Calculated properties

Crystal, Symmetry, System, Theory, Ionization potential [eV]
rhombohedral ordered Ga0.5Al0.5Bi, "R3m, no. 160", "(11-20) surface plane, 11.2 Å film", rev-vdW-DF2, 4.37
Cd3Zn2S2Te3, R3m, "(11-20) surface, 8.5 Å film", PBEsol, 5.45
Ca2NH, R-3m, "(11-20) surface, 10.6 Å film", HSE06, 3.30
Sc2In3N5, R3m, "(11-20) surface, 5.2 Å film", LDA, 4.72